DFT results

Compound  Case  Theory  Remark  Result
hydroxylated α-Al2O3(0001), with 15.3 bridging OH per nm²  Cl atom (in ClHSi; bonded to Si) of the adsorbed product of the step O-H* + O-SiHCl2* → (O)2SiHCl* + HCl (earlier: SiHCl3 binds at O-H and loses Cl as HCl), coverage 0.73 per nm²  PBEsol ΔSCF on r2SCAN+rVV10 geometries  not checked against measurements; the product may have lower forms  ΔE_B(Cl 2p3/2) relative to Si-bonded Cl in SiHCl₃ gas -3.08 eV
the reaction MoO2(NH)* → MoO2* + NH* on Mo/N-terminated β-Mo2N(001)  -  optB88-vdW//rev-vdW-DF2  the same calculation in rev-vdW-DF2 missed its lab check  forward barrier E_a,fwd, referenced to the adsorbed reactant 0.90 eV
Si(111) covered with hydrogen except at the reacting site  band of the Si-H stretch of SiH bonded to three Si (one mode per cell) at the reacting site after the step PH3(g) → PH2* + H* (at two neighbouring top atoms (bare Si and bare Si)), cell area 1.2 nm²  PBEsol  the product may have lower forms  wave number (harmonic) 2089 cm^-1
Hf₂Si₂O₅N₂ with an amorphous structure  reaction Hf-N + HF → Hf-F + H-N of one molecule with one Hf-N bond, attack on Hf bonded to 5 O and 1 N at one representative 2 Å bond, leaving N bonded to 2 Si and 1 Hf, its other bonds at 100° and 139° to the attacked one  r2SCAN+rVV10  this method missed its lab check on reaction energies; a learned potential made the glass; other bonds change too; the search is unsure in glasses with a metal; the molecule splits at another bond first; the attacked bond doesn't fully break  ΔG of reaction at 25 °C, 1 bar per gas -0.12 eV; ΔG of reaction at 400 °C, 1 bar per gas 0.49 eV; ΔG of reaction at 900 °C, 1 bar per gas 1.28 eV
the reaction NH2* + O* → NH* + OH* on Si-terminated TaSi2(10-12)  -  rev-vdW-DF2  this method missed its lab check; the surface itself rearranges; the barrier may be too low, as DFT didn't follow the whole path  transition-state energy relative to the separately adsorbed reactants 1.09 eV
TS2 for Si–N bond cleavage in Si(OH)₃–N(SiH₃)₂ (silicon nitride cluster model) by H₂PO₄⁻ in water  3 further explicit waters, etchant at 1 mol/L, associative path; at this point: H transfer  ωB97M-V/SMD//B3LYP-D4  -  Wiberg bond order between the central Si and the leaving N 0.55; partial charge on the central Si from IAO population analysis 1.82 e; IAO charge on the leaving N -1.24 e
Ge-site-doped SiGe (F-43m) with 8.7×10²⁰ Ga atoms per cm³ (3.7% of that sublattice)  neutral dopants arranged periodically in an ordered alloy, fixed undoped r2SCAN cell, without spin-orbit interaction  TASK on r2SCAN geometries  not checked against measurements  free holes per dopant 1
α-cristobalite SiO2(101) with 4.9 single silanols per nm²  etch step (*NH)3SiF + H(g) → (*NH)2SiHF + *NH• (H• breaking the Si-N back bond, from the Si side; NH in place of three of the site's O neighbours), 1.63 nm² cell  HSE06-D3(BJ)//r2SCAN+rVV10  not checked against measurements  adsorption energy of the unreacted molecule (negative = exothermic) -0.04 eV; reaction energy from the separated reactants to the product, at the best site found 1.24 eV
elementary step CH₃CH₂CH₂CH₂* + * → CH₃CH₂CH₂CH* + H* on Ru(101̄1)  -  rev-vdW-DF2  this method missed its lab check  forward barrier E_a,fwd, referenced to the adsorbed reactant 0.35 eV
an adlayer of CH3O on Rh(111)  1.01 nm² cell  r2SCAN+rVV10//rev-vdW-DF2  at best metastable in rev-vdW-DF2; the slab's lower magnetic state isn't used  average formation energy ΔE_form per adsorbed species at 11.9 adsorbates/nm², with gaseous CH₄, H₂O and H₂ as references 1.77 eV
cod adsorbed on Pt(111)  cod: 1,5-cyclooctadiene  detailed balance with unit sticking on rev-vdW-DF2  this method missed its lab check on binding energies  log10 of the thermal desorption rate constant k_des in s⁻¹ at 200 °C -3.9; log10 of the thermal desorption rate constant k_des in s⁻¹ at 300 °C 0.2; log10 of the thermal desorption rate constant k_des in s⁻¹ at 400 °C 3.0
Mo((CH₃)₃CN)2* → Mo((CH₃)₃CN)* + (CH₃)₃CN* on the Mo(321) surface  -  r2SCAN+rVV10//rev-vdW-DF2  this method puts whole depositions too far uphill  energy of reaction with all species adsorbed separately -0.03 eV
Ir(111), with a quarter layer of O in fcc hollows (2×2)  Cl atom (in Cl4Ta; bonded to Ta, and to Ir of the surface; Cl-Ta 2.79 Å, Cl-surface Ir 2.37 Å) of reacted TaCl5 (split into Cl4Ta (on Ir and O) and Cl (on Ir)), coverage 0.98 per nm²  r2SCAN ΔSCF on r2SCAN+rVV10 geometries  not checked against measurements; other products may be lower  Cl 2p3/2 binding energy shift relative to the average over inequivalent Cl atoms bonded to Ta in gas-phase TaCl₅, with the adsorbate-free surface's work function added -2.71 eV; initial-state part of the Cl 2p3/2 shift (relative to Cl bonded to Ta in gaseous TaCl5, the mean over its unlike such atoms, after adding the adsorbate-free surface's work function) -0.14 eV; final-state (screening) part of the Cl 2p3/2 shift (relative to Cl bonded to Ta in gaseous TaCl5, the mean over its unlike such atoms, after adding the adsorbate-free surface's work function) -2.57 eV
gaseous SnMe3(SiCl3)⁻  doublet, anion of: trimethyl(trichlorosilyl)tin  ωB97X-D3(BJ)  -  shortest center-to-ligand Sn-C distance 2.165 angstrom; longest centre–ligand distance r_max(Sn–C) 2.171 angstrom; Sn-Si internuclear distance 2.645 angstrom; smallest C–Sn–C bond angle 103 deg; largest C–Sn–C bond angle 104 deg; θ_min(C–Sn–Si) 110 deg
low-density amorphous InGaZnO₄ (5.53 g/cm³)  O atom (bonded to 2 In, 1 Ga and 1 Zn; 3.00 Å from the defect) at interstitial H (charge +1; as a hydroxyl; nearest metals Ga at 2.4 Å, Ga at 2.6 Å, Zn at 2.6 Å, Zn at 2.9 Å and Ga at 3.0 Å)  HSE06 on r2SCAN geometries  such values missed their lab check; a learned potential made the glass  ¹⁷O quadrupole coupling C_Q (eQV_zz/h) -1.09 MHz
wurtzite CoO(0001) with 5.7 bridging OH per nm² (a model of native cobalt oxide)  reaction [C2H3O2]* + HfCl4 → Cl* + [C2H3O2]HfCl3* at a full inhibitor layer of acetic acid (bound by AcOH + OH* → C2H3O2* + H2O; 5.7 per nm²), 1.40 nm² supercell  r2SCAN+rVV10  not checked against measurements; in the adsorbed product the ligand only bridges to the surface  ΔE_r for forming the adsorbed products from the non-interacting reactants -1.58 eV